DFT-r2SCAN run on a-Ga-Zn-O (cation ratio Ga:Zn = 5:1), Ga atom (neighbours O at 1.88, 1.88 and 1.89 Å; nearest metal Ga at 2.80 Å; 2.16 Å from the defect) with the most spin in its sphere at an O vacancy holding one H (charge 0; as H on metal; the missing O was bonded to 3 Ga; nearest metals Ga at 1.7 Å, Ga at 2.2 Å, Ga at 2.4 Å, Ga at 3.1 Å and Zn at 3.5 Å) (remark: not checked against measurements; a learned potential made the glass; this method's Ga and In couplings were 30 to 70% too small in two measured radicals; the isotropic part lacks core polarization; this form is never the stable one in HSE06) finished: isotropic hyperfine parameter for ⁶⁹Ga = 3804 MHz, principal value of A(⁶⁹Ga) with the smallest magnitude = 3726 MHz, principal ⁶⁹Ga hyperfine coupling constant of intermediate magnitude = 3727 MHz, principal ⁶⁹Ga hyperfine coupling constant of largest magnitude = 3958 MHz
LAK on r2SCAN geometries run on a-In-Ga-O (cation ratio In:Ga = 1:5), Ga atom (neighbours O at 1.88, 1.94, 1.95 and 2.31 Å; nearest metal In at 2.93 Å; 1.95 Å from the defect) with the most spin in its sphere at an O vacancy holding one H (charge 0; as H on metal; the missing O was bonded to 1 In and 2 Ga; nearest metals Ga at 1.9 Å, In at 2.1 Å, Ga at 2.1 Å, Ga at 3.1 Å and Ga at 3.6 Å) (remark: not checked against measurements; a learned potential made the glass; the isotropic part lacks core polarization; this form is never the stable one in HSE06) finished: isotropic hyperfine parameter for ⁶⁹Ga = 2347 MHz, principal value of A(⁶⁹Ga) with the smallest magnitude = 2285 MHz, principal ⁶⁹Ga hyperfine coupling constant of intermediate magnitude = 2287 MHz, principal ⁶⁹Ga hyperfine coupling constant of largest magnitude = 2470 MHz
DFT-r2SCAN run on non-crystalline In–Ga–Zn oxide with [In]:[Ga]:[Zn] = 1:4:1, Ga atom (neighbours O at 1.85, 1.87, 1.89, 2.00 and 2.17 Å; nearest metal Ga at 2.92 Å; 4.64 Å from the defect) at an O vacancy (charge +1; the missing O was bonded to 1 In, 2 Ga and 1 Zn; nearest metals Ga at 1.8 Å, In at 2.3 Å, Zn at 2.7 Å, Ga at 2.8 Å and Zn at 3.2 Å) (remark: not checked against measurements; a learned potential made the glass; this method's Ga and In couplings were 30 to 70% too small in two measured radicals; the isotropic part lacks core polarization; this form is never the stable one in HSE06) finished: isotropic hyperfine parameter for ⁶⁹Ga = 146 MHz, principal value of A(⁶⁹Ga) with the smallest magnitude = 142 MHz, principal ⁶⁹Ga hyperfine coupling constant of intermediate magnitude = 142 MHz, principal ⁶⁹Ga hyperfine coupling constant of largest magnitude = 153 MHz
HSE06 on r2SCAN geometries run on a-Ga-Zn-O (cation ratio Ga:Zn = 1:1), Ga atom (neighbours O at 1.81, 1.84, 1.88 and 1.90 Å; nearest metal Zn at 3.03 Å; 4.19 Å from the defect) at an O vacancy (charge +1; the missing O was bonded to 2 Ga and 1 Zn; nearest metals Ga at 1.6 Å, Ga at 1.8 Å, Zn at 2.5 Å, Ga at 3.0 Å and Zn at 3.3 Å) (remark: not checked against measurements; a learned potential made the glass; this method's Ga and In couplings were 30 to 70% too small in two measured radicals; the isotropic part lacks core polarization; this form is never the stable one in HSE06) finished: isotropic hyperfine parameter for ⁶⁹Ga = 66.5 MHz, principal value of A(⁶⁹Ga) with the smallest magnitude = 62.0 MHz, principal ⁶⁹Ga hyperfine coupling constant of intermediate magnitude = 62.4 MHz, principal ⁶⁹Ga hyperfine coupling constant of largest magnitude = 75.2 MHz
LAK on r2SCAN geometries run on Ga2O3 with an amorphous structure, Ga atom (neighbours O at 1.84, 1.87 and 1.90 Å; nearest metal Ga at 3.07 Å; 1.71 Å from the defect) with the most spin in its sphere at an O vacancy holding one H (charge 0; as H on metal; the missing O was bonded to 3 Ga; nearest metals Ga at 1.7 Å, Ga at 1.9 Å, Ga at 2.5 Å, Ga at 3.3 Å and Ga at 3.3 Å) (remark: not checked against measurements; a learned potential made the glass; the isotropic part lacks core polarization; this form is never the stable one in HSE06) finished: isotropic hyperfine parameter for ⁶⁹Ga = 4187 MHz, principal value of A(⁶⁹Ga) with the smallest magnitude = 4096 MHz, principal ⁶⁹Ga hyperfine coupling constant of intermediate magnitude = 4097 MHz, principal ⁶⁹Ga hyperfine coupling constant of largest magnitude = 4367 MHz
DFT-r2SCAN run on a-InGaZnO4 obtained at a quenching rate of 270 K ps⁻¹, Ga atom (neighbours O at 1.82, 1.86 and 1.91 Å; nearest metal Zn at 2.87 Å; 2.62 Å from the defect) with the most spin in its sphere at an O vacancy holding one H (charge 0; as H on metal; the missing O was bonded to 1 In, 1 Ga and 2 Zn; nearest metals Ga at 1.8 Å, Zn at 2.1 Å, In at 2.4 Å, Zn at 2.6 Å and Ga at 2.6 Å) (remark: not checked against measurements; a learned potential made the glass; this method's Ga and In couplings were 30 to 70% too small in two measured radicals; the isotropic part lacks core polarization; this form is never the stable one in HSE06) finished: isotropic hyperfine parameter for ⁶⁹Ga = 1123 MHz, principal value of A(⁶⁹Ga) with the smallest magnitude = 1063 MHz, principal ⁶⁹Ga hyperfine coupling constant of intermediate magnitude = 1065 MHz, principal ⁶⁹Ga hyperfine coupling constant of largest magnitude = 1241 MHz
DFT-r2SCAN run on amorphous In-Ga-Zn oxide (In:Ga:Zn = 1:2:1), Ga atom (neighbours O at 1.80, 1.81 and 1.83 Å; nearest metal In at 2.79 Å; 1.89 Å from the defect) with the most spin in its sphere at an O vacancy (charge +1; the missing O was bonded to 1 In, 1 Ga and 1 Zn; nearest metals Ga at 1.9 Å, In at 2.1 Å, Zn at 2.1 Å, Zn at 3.4 Å and Ga at 3.5 Å) (remark: not checked against measurements; a learned potential made the glass; this method's Ga and In couplings were 30 to 70% too small in two measured radicals; the isotropic part lacks core polarization; this form is never the stable one in HSE06) finished: isotropic hyperfine parameter for ⁶⁹Ga = 855 MHz, principal value of A(⁶⁹Ga) with the smallest magnitude = 806 MHz, principal ⁶⁹Ga hyperfine coupling constant of intermediate magnitude = 808 MHz, principal ⁶⁹Ga hyperfine coupling constant of largest magnitude = 951 MHz
DFT-r2SCAN run on non-crystalline In–Ga–Zn oxide with [In]:[Ga]:[Zn] = 2:1:3, Ga atom (neighbours O at 1.82, 1.83 and 1.91 Å; nearest metal Ga at 2.81 Å; 2.03 Å from the defect) with the most spin in its sphere at an O vacancy (charge +1; the missing O was bonded to 1 In, 1 Ga and 1 Zn; nearest metals Ga at 2.0 Å, Zn at 2.2 Å, In at 2.3 Å, In at 2.9 Å and Zn at 3.2 Å) (remark: not checked against measurements; a learned potential made the glass; this method's Ga and In couplings were 30 to 70% too small in two measured radicals; the isotropic part lacks core polarization; this form is never the stable one in HSE06) finished: isotropic hyperfine parameter for ⁶⁹Ga = 1564 MHz, principal value of A(⁶⁹Ga) with the smallest magnitude = 1500 MHz, principal ⁶⁹Ga hyperfine coupling constant of intermediate magnitude = 1503 MHz, principal ⁶⁹Ga hyperfine coupling constant of largest magnitude = 1689 MHz
DFT-r2SCAN run on amorphous In-Ga-Zn oxide (In:Ga:Zn = 1:3:2), Ga atom (neighbours O at 1.79, 1.82 and 1.84 Å; nearest metal Ga at 2.67 Å; 1.87 Å from the defect) at an O vacancy (charge +1; the missing O was bonded to 2 Ga and 1 Zn; nearest metals Ga at 1.9 Å, Ga at 1.9 Å, Zn at 2.8 Å, Ga at 3.2 Å and Ga at 3.3 Å) (remark: not checked against measurements; a learned potential made the glass; this method's Ga and In couplings were 30 to 70% too small in two measured radicals; the isotropic part lacks core polarization; this form is never the stable one in HSE06) finished: isotropic hyperfine parameter for ⁶⁹Ga = 589 MHz, principal value of A(⁶⁹Ga) with the smallest magnitude = 531 MHz, principal ⁶⁹Ga hyperfine coupling constant of intermediate magnitude = 534 MHz, principal ⁶⁹Ga hyperfine coupling constant of largest magnitude = 702 MHz
HSE06 on r2SCAN geometries run on a-Ga-Zn-O (cation ratio Ga:Zn = 2:1), Ga atom (neighbours O at 1.82, 1.84, 1.88 and 1.89 Å; nearest metal Zn at 3.06 Å; 4.66 Å from the defect) at an O vacancy (charge +1; the missing O was bonded to 2 Ga and 2 Zn; nearest metals Ga at 1.8 Å, Ga at 2.0 Å, Zn at 2.5 Å, Zn at 2.5 Å and Zn at 2.8 Å) (remark: not checked against measurements; a learned potential made the glass; this method's Ga and In couplings were 30 to 70% too small in two measured radicals; the isotropic part lacks core polarization; this form is never the stable one in HSE06) finished: isotropic hyperfine parameter for ⁶⁹Ga = 27.3 MHz, principal value of A(⁶⁹Ga) with the smallest magnitude = 26.5 MHz, principal ⁶⁹Ga hyperfine coupling constant of intermediate magnitude = 26.6 MHz, principal ⁶⁹Ga hyperfine coupling constant of largest magnitude = 28.9 MHz
LAK on r2SCAN geometries run on amorphous In-Ga-Zn oxide (In:Ga:Zn = 1:3:6), Ga atom (neighbours O at 1.88, 1.90 and 1.90 Å; H at 2.13 Å; nearest metal Zn at 2.72 Å; 1.7 Å from the defect) with the most spin in its sphere at an O vacancy holding one H (charge 0; as H on metal; the missing O was bonded to 1 Ga and 2 Zn; nearest metals Ga at 1.7 Å, Zn at 1.8 Å, Zn at 2.2 Å, Zn at 2.6 Å and Ga at 3.2 Å) (remark: not checked against measurements; a learned potential made the glass; the isotropic part lacks core polarization; this form is never the stable one in HSE06) finished: isotropic hyperfine parameter for ⁶⁹Ga = 2396 MHz, principal value of A(⁶⁹Ga) with the smallest magnitude = 2325 MHz, principal ⁶⁹Ga hyperfine coupling constant of intermediate magnitude = 2327 MHz, principal ⁶⁹Ga hyperfine coupling constant of largest magnitude = 2535 MHz
DFT-r2SCAN run on amorphous In-Ga oxide (In:Ga = 3:1), Ga atom (neighbours O at 1.81, 1.84 and 1.89 Å; nearest metal In at 2.95 Å; 1.78 Å from the defect) with the most spin in its sphere at an O vacancy (charge +1; the missing O was bonded to 3 In and 1 Ga; nearest metals Ga at 1.8 Å, In at 2.3 Å, In at 2.4 Å, In at 3.2 Å and In at 3.7 Å) (remark: not checked against measurements; a learned potential made the glass; it may ionize in a larger cell; this method's Ga and In couplings were 30 to 70% too small in two measured radicals; the isotropic part lacks core polarization; this form is never the stable one in HSE06) finished: isotropic hyperfine parameter for ⁶⁹Ga = 1447 MHz, principal value of A(⁶⁹Ga) with the smallest magnitude = 1394 MHz, principal ⁶⁹Ga hyperfine coupling constant of intermediate magnitude = 1396 MHz, principal ⁶⁹Ga hyperfine coupling constant of largest magnitude = 1552 MHz
LAK on r2SCAN geometries run on a-In-Ga-O (cation ratio In:Ga = 1:1), Ga atom (neighbours O at 1.83, 1.84 and 1.92 Å; nearest metal Ga at 3.22 Å; 1.9 Å from the defect) with the most spin in its sphere at an O vacancy (charge +1; the missing O was bonded to 3 Ga; nearest metals Ga at 1.9 Å, Ga at 2.2 Å, Ga at 2.2 Å, Ga at 3.3 Å and In at 3.3 Å) (remark: not checked against measurements; a learned potential made the glass; it may ionize in a larger cell; the isotropic part lacks core polarization; this form is never the stable one in HSE06) finished: isotropic hyperfine parameter for ⁶⁹Ga = 1939 MHz, principal value of A(⁶⁹Ga) with the smallest magnitude = 1878 MHz, principal ⁶⁹Ga hyperfine coupling constant of intermediate magnitude = 1880 MHz, principal ⁶⁹Ga hyperfine coupling constant of largest magnitude = 2060 MHz
HSE06 on r2SCAN geometries run on non-crystalline In–Ga–Zn oxide with [In]:[Ga]:[Zn] = 4:1:1, Ga atom (neighbours O at 1.89, 1.91, 1.93 and 2.05 Å; nearest metal Ga at 2.86 Å; 1.9 Å from the defect) with the most spin in its sphere at an O vacancy holding one H (charge 0; as H on metal; the missing O was bonded to 3 In and 1 Zn; nearest metals In at 1.9 Å, Ga at 1.9 Å, In at 2.5 Å, In at 3.0 Å and Zn at 3.0 Å) (remark: not checked against measurements; a learned potential made the glass; the structure isn't a minimum in HSE06; it may ionize in a larger cell; this method's Ga and In couplings were 30 to 70% too small in two measured radicals; the isotropic part lacks core polarization; this form is never the stable one in HSE06) finished: isotropic hyperfine parameter for ⁶⁹Ga = 1123 MHz, principal value of A(⁶⁹Ga) with the smallest magnitude = 1070 MHz, principal ⁶⁹Ga hyperfine coupling constant of intermediate magnitude = 1071 MHz, principal ⁶⁹Ga hyperfine coupling constant of largest magnitude = 1228 MHz
LAK on r2SCAN geometries run on a-Ga-Zn-O (cation ratio Ga:Zn = 1:2), Ga atom (neighbours O at 1.84, 1.85 and 1.89 Å; nearest metal Zn at 2.61 Å; 1.78 Å from the defect) with the most spin in its sphere at an O vacancy (charge +1; the missing O was bonded to 1 Ga and 2 Zn; nearest metals Zn at 1.6 Å, Ga at 1.8 Å, Zn at 2.4 Å, Ga at 3.2 Å and Zn at 3.4 Å) (remark: not checked against measurements; a learned potential made the glass; the isotropic part lacks core polarization; this form is never the stable one in HSE06) finished: isotropic hyperfine parameter for ⁶⁹Ga = 1376 MHz, principal value of A(⁶⁹Ga) with the smallest magnitude = 1306 MHz, principal ⁶⁹Ga hyperfine coupling constant of intermediate magnitude = 1311 MHz, principal ⁶⁹Ga hyperfine coupling constant of largest magnitude = 1510 MHz
HSE06 on r2SCAN geometries run on amorphous In-Ga-Zn oxide (In:Ga:Zn = 2:1:2), Ga atom (neighbours O at 1.86, 1.87 and 1.87 Å; nearest metal In at 3.04 Å; 1.59 Å from the defect) with the most spin in its sphere at an O vacancy (charge +1; the missing O was bonded to 2 Ga and 1 Zn; nearest metals Ga at 1.6 Å, Zn at 2.2 Å, Ga at 2.7 Å, Zn at 2.9 Å and Ga at 3.4 Å) (remark: not checked against measurements; a learned potential made the glass; this method's Ga and In couplings were 30 to 70% too small in two measured radicals; the isotropic part lacks core polarization; this form is never the stable one in HSE06) finished: isotropic hyperfine parameter for ⁶⁹Ga = 2395 MHz, principal value of A(⁶⁹Ga) with the smallest magnitude = 2318 MHz, principal ⁶⁹Ga hyperfine coupling constant of intermediate magnitude = 2319 MHz, principal ⁶⁹Ga hyperfine coupling constant of largest magnitude = 2548 MHz